Calculated properties

[r2SCAN+rVV10] Ag4Br5F2 (C2/m): net magnetic moment μ = 0.0 μB per atom
[r2SCAN+rVV10] AgInHfTe3 (P21/m): average electron effective mass = 0.75 mₑ
[r²SCAN] Mg4Zn2Ga5 (P2/m): calculated bandgap energy = 0.0 eV
[r²SCAN] Ca2YCu2 (P4/mbm): abs. cross section per particle volume (small sphere in water, 400–700 nm) = 30 μm²/μm³, abs. cross section per particle volume (small sphere in water, 700–1350 nm) = 5.8 μm²/μm³
[r2SCAN+rVV10 shifted to the HSE06 gap] BaY2Te4 (Cmcm): calculated offset of the absorption onset above the band gap = 0.67 eV, absorption threshold for vertical transitions at α = 10 μm⁻¹ = 2.70 eV, direct contribution to the absorption coefficient at 589 nm = 2.2 per μm, photovoltaic efficiency limit of a 0.5 μm film from direct optical transitions = 14.8 %
[r²SCAN] SrMg2Cu9 (P63/mmc): abs. cross section per particle volume (small sphere in water, 400–700 nm) = 23 μm²/μm³, abs. cross section per particle volume (small sphere in water, 700–1350 nm) = 2.3 μm²/μm³
[r²SCAN] CaNi6As4 (P-6m2): density of states at the Fermi level = 0.51 per eV per atom
[r2SCAN+rVV10] C10H8Cl2N2S2Sn (C2/c), 119Sn Mössbauer spectrum: Sn isomer shift relative to CaSnO3 or SnO2 = 0.88 mm/s, Mössbauer quadrupole splitting of tin = 0.69 mm/s, zz component of the Sn electric-field-gradient tensor in its principal axis system = -8.36 ×10²¹ V/m², tin electric field gradient (EFG) asymmetry parameter = 0.07
[r2SCAN+U+rVV10] CuF2·2H2O (C2/m): mean Bader atomic volume of copper = 9.1 Å³, mean Bader atomic volume of oxygen = 15.2 Å³, mean Bader atomic volume of hydrogen = 1.4 Å³, mean Bader atomic volume of fluorine = 13.5 Å³
[r²SCAN] NbP4O12 (C2/c): net magnetic moment μ = 0.0 μB per atom
[r²SCAN] HfMoNi6 (P-6m2): density of states at the Fermi level with spin-orbit coupling = 0.62 per eV per atom
[r²SCAN] Mg3Al (P63/mmc): minimum Mg–Mg interatomic distance = 3.02 Å, NN Mg–Al separation = 3.06 Å
[r2SCAN+rVV10] Rb3K2SrBr6 (C2/m): V/N = 39 Å³/atom
[r2SCAN+rVV10] HgSb2S4 (C2/m): formation enthalpy = -0.3 eV per atom
[r2SCAN+rVV10] GeHTe (P-1): mh* (DOS) = 1.8 mₑ, valence band effective density of states Nv at room temperature = 5.9e+19 cm^-3, ΔE(VB1–VB2) = 1.44 eV
[r²SCAN] CuMgO2 (I41/amd): V/N = 10 Å³/atom